Simulation summary

Calculations on a neutral Sb vacancy (site 1 of 2) in Ga3AsSb2 in P3m1 (24-atom cell, from the pure elements) with rVV10 (remark: doubtful: it includes the strain energy of another functional's geometry) yield a formation enthalpy of 2.1 eV. With r²SCAN, we obtain for a neutral Hf interstitial (Hf_i) in Hf3Ge2 in P4/mbm (40-atom cell, Ge-rich) a formation enthalpy of 6.4 eV. With GGA-PBE, we obtain for a neutral N monovacancy (VN) in Ti3CN2 in P-3m1 (24-atom cell, from the pure elements) a formation enthalpy of 2.5 eV. With vdW-DF-cx, we obtain for a neutral O vacancy (site 2 of 2) in Li4TiO4 in Cmcm (36-atom cell, from the pure elements) (remark: doubtful: it includes the strain energy of another functional's geometry) a formation enthalpy of 6.6 eV. Calculations on a neutral Ga vacancy (site 2 of 3) in InGa3Te2S2 in P3m1 (32-atom cell, from the pure elements) with PBE+D3(BJ) yield a formation enthalpy of 2.2 eV. Calculations on a neutral V vacancy in VGe3 in Pm-3n (32-atom cell, V-rich) with GGA-PBE yield a formation enthalpy of 0.8 eV. Calculations on a neutral Sn monovacancy (VSn) in vacancy-ordered double perovskite SnCs2I6 (36-atom cell, from the pure elements) with r2SCAN+D3(BJ) (remark: doubtful: it includes the strain energy of another functional's geometry) yield a formation enthalpy of 5.5 eV. Calculations on a neutral P monovacancy (VP) in TaLi2PO6 in R3 (40-atom cell, from the pure elements) with SevenNet-0+D3(BJ) (machine-learned potential) yield a formation enthalpy of 13.7 eV. Calculations on a neutral P monovacancy (VP) in Al3PAs2 in I-4m2 (30-atom cell, from the pure elements) with GGA-PBE (remark: doubtful: it includes the strain energy of another functional's geometry) yield a formation enthalpy of 4.2 eV. With PET-OMat-S (machine-learned potential), we obtain for a neutral S-on-Se antisite (site 1 of 2) in Zn3SSe2 in P63mc (36-atom cell, from the pure elements) a formation enthalpy of -0.2 eV. With GGA-PBE, we obtain for neutral Ni on the Ta site (NiTa) in NiTaSi in F-43m (24-atom cell, from the pure elements) (remark: doubtful: it includes the strain energy of another functional's geometry) a formation enthalpy of -0.5 eV. Calculations on a neutral N monovacancy (VN) in Cu2NF in P-4m2 (32-atom cell, from the pure elements) with GGA-PBEsol (remark: doubtful: it includes the strain energy of another functional's geometry) yield a formation enthalpy of -0.6 eV. Calculations on neutral Pb on the Mg site (PbMg) in PbMgO2 in P4/nmm (32-atom cell, from the pure elements) with GGA-PBEsol yield a formation enthalpy of 4.1 eV. Calculations on a neutral S interstitial in TiSnS3Se in P3m1 (24-atom cell, from the pure elements) with PBE+D3(BJ) yield a formation enthalpy of 1.4 eV. With GGA-PBE, we obtain for a neutral P interstitial (P_i) in GaAlP2 in P4/mmm (32-atom cell, from the pure elements) (remark: doubtful: it includes the strain energy of another functional's geometry) a formation enthalpy of 1.7 eV. With r²SCAN, we obtain for a neutral C monovacancy (VC) in NbZrC2 in R-3m (28-atom cell, from the pure elements) a formation enthalpy of 0.8 eV. With LDA, we obtain for the neutral Cu interstitial (Cu_i) in MgTe in F-43m (32-atom cell, Mg-rich) a formation enthalpy of 2.3 eV. With GGA-PBE, we obtain for neutral Ga on the Cu site (GaCu) (site 2 of 2) in GaInCu2O4 in Pmma (32-atom cell, from the pure elements) a formation enthalpy of 0.0 eV. Calculations on a neutral monovacancy (VGe) (site 2 of 2) in 4H-Ge in P6_3/mmc (32-atom cell, from the pure elements) with GGA-PBE (remark: doubtful) yield a formation enthalpy of 2.1 eV. With PBE+D3(BJ), we obtain for a neutral W monovacancy (VW) in MoWSe3Te in P3m1 (24-atom cell, from the pure elements) a formation enthalpy of 4.8 eV. With LDA, we obtain for a neutral N interstitial in TaW2N3 in P-6m2 (24-atom cell, from the pure elements) (remark: doubtful: it includes the strain energy of another functional's geometry) a formation enthalpy of 1.7 eV. Calculations on neutral W on the Mo site (WMo) in MoWO6 in P4/nmm (32-atom cell, from the pure elements) with GGA-PBE (remark: doubtful: it includes the strain energy of another functional's geometry) yield a formation enthalpy of -0.8 eV. With r²SCAN, we obtain for a neutral Au interstitial (Au_i) in L12 Au3Pt (32-atom cell, Pt-rich) (remark: doubtful) a formation enthalpy of 3.8 eV. With PBE+D3(BJ), we obtain for neutral S on the Mo site (SMo) in SnMo2NbS8 in P-6m2 (36-atom cell, from the pure elements) a formation enthalpy of 5.5 eV.